Simulation summary

crystal & symmetry & system & functional & remark & result \\
\hline
dried amorphous SiO2, with strained, exposed Si and 1.4 free OH per nm² & - & reaction O-H* + InMe3 → O-InMe2* + CH4 (first ligand exchange), lateral cell size 1.45 nm² & r2SCAN+rVV10 & this method missed its lab check on barriers; may bind too strongly, as part of the slab is held; one patch of a glass that a learned potential made & activation energy from the adsorbed state 0.46 eV; overall barrier for reaction and desorption, taken as the largest uphill energy difference from any earlier to any later state 0.46 eV \\
InCl3 adsorbed on bare monoclinic ZrO2(-111) & - & coverage 0.75 per nm², intact & HSE06-D3//r2SCAN+rVV10 & not checked against measurements; counts from the monomer, though the vapour can be largely dimers & ΔE_ads (negative means binding) -3.12 eV \\
ordered GeSe0.25S0.75 & P-1 & S-site Sn (Sn_S), alloy with ordered site occupancy, 2i crystallographic site with 3 adjacent germanium atoms, 2.43 Å away on average & r2SCAN+rVV10 & this charge state isn't settled & nearest-neighbour Sn–Ge distance, charge state +3 2.70 Å; displacement of Sn from the lattice site in charge state +3 1.72 Å; nearest-neighbour Sn–Ge distance, charge state +1 2.68 Å; displacement of Sn from the lattice site in charge state +1 0.09 Å; nearest-neighbour Sn–Ge distance, charge state 0 2.66 Å; displacement of Sn from the lattice site in charge state 0 0.09 Å \\
interstitial Ga near the interface of amorphous SiO2 on amorphous InGaZnO4 (model 2) & - & 2.3 Å into the amorphous SiO2 from interface 2, bonded to 5 O at charge +3, bonded to 1 O at charge +1, Fermi level at the VBM of amorphous InGaZnO4, against α-Ga & DFT-HSE06 & one site in one model; not converged with the cell's size; an unsure charge correction; its depth differs with its charge; a hybrid's energy for a metal is a doubtful reference; not checked against measurements & formation energy for a defect charge of +3 -7.91 eV \\
yttrium aluminum garnet (Y3Al5O12) & - & Au interstitial (Au_i) & G0W0@r2SCAN + r2SCAN relaxation energies & a lower state may be missing; spin-orbit coupling matters here, and is left out; less sure for a partly filled d or f shell; an unsure finite-size correction; the host's gap may be too narrow; not converged with the cell's size; not checked against measurements & (+3/+1) transition level above the valence band 1.82 eV \\
hafnon (HfSiO4) & - & Hf-site Sc (Sc_Hf), charge 0, spin 1/2, about C1 symmetry, nucleus: O with 1 Si at 1.63 Å, 1 Sc at 2.17 Å and 1 Hf at 2.20 Å, 2.62 Å from the atom with the most spin & DFT-HSE06 & a lower, rearranged state exists & smallest-magnitude principal value of the ¹⁷O hyperfine tensor -3.59 MHz; ¹⁷O principal hyperfine coupling constant (middle by magnitude) -3.69 MHz; ¹⁷O A-tensor eigenvalue of largest magnitude -13.3 MHz; core spin-polarisation contribution to A_iso(¹⁷O) 2.37 MHz \\
C on Si's site near the interface of SiO2 on 4H-SiC(11-20) & - & 2.3 Å into the 4H-SiC from interface 1, at a site bonded to 4 C & DFT-HSE06 & one site in one model; this method missed its lab check & A_iso(C-13) at the site of maximum spin density, q = +1 80.1 MHz \\
hydroxyl-covered monoclinic HfO2(-111) with OH densities of 2.3 nm⁻² (terminal) and 2.3 nm⁻² (bridging) & - & C atom (bonded to 3 H and N; one of 2 alike) of intact adsorbed SiH3(NMe2), θ = 0.76 nm⁻² & r2SCAN ΔSCF on r2SCAN+rVV10 geometries & its lab check passed, but had no case like this & C 1s binding energy (referenced to the vacuum level of the adsorbate-free surface, calibrated to one measured line) 289.87 eV \\